[r2SCAN+rVV10] Cl-covered Ge(001)-2×1, neutral Sb atom on Ge's site, 1.28 nm² cell: average length of the bonds to the host lattice formed by antimony in the topmost atomic plane = 2.73 Å, mean Sb–host bond length with Sb one atomic layer below the topmost layer = 2.66 Å, mean length of the Sb atom's bonds to the host (in the third atomic layer (between the dimer rows)) = 2.66 Å, mean length of the Sb atom's bonds to the host (in the third atomic layer (under a dimer row)) = 2.63 Å, mean length of the Sb atom's bonds to the host (in the fourth atomic layer (between the dimer rows)) = 2.65 Å, mean length of the Sb atom's bonds to the host (in the fourth atomic layer (under a dimer row)) = 2.62 Å
[r2SCAN+rVV10] clean Si(001)-(2×1) surface with Ge as the topmost atomic layer, reaction Sb (adatom) + Ge (top layer) → Sb (top layer) + Ge (adatom) (incorporation of an adatom), 2.36 nm² cell: d_avg(Sb–host) for the Sb adatom's bonds = 2.65 Å, ⟨r⟩ of the Sb–host bonds with Sb embedded in the topmost layer = 2.64 Å
[r2SCAN+rVV10] clean β2(2×4) reconstruction of GaAs(001), neutral Sb atom on As's site, 2.55 nm² cell: average length of the bonds to the host lattice formed by antimony in the topmost atomic plane = 2.66 Å, mean length of the Sb atom's bonds to the host (in the third atomic layer (a fourfold site)) = 2.65 Å, mean length of the Sb atom's bonds to the host (in the third atomic layer (a threefold site next to one anion)) = 2.67 Å, mean length of the Sb atom's bonds to the host (in the fifth atomic layer) = 2.61 Å, mean length of the Sb atom's bonds to the host (in the seventh atomic layer) = 2.59 Å
[r2SCAN+rVV10] clean Si(001)-(2×1) surface, ε_xx = ε_yy = +1.5%, neutral Sb atom on Si's site, 2.44 nm² cell: d_avg of the Sb–host bonds with Sb in atomic layer 6 = 2.57 Å, mean length of the Sb atom's bonds to the host (in the ninth atomic layer) = 2.57 Å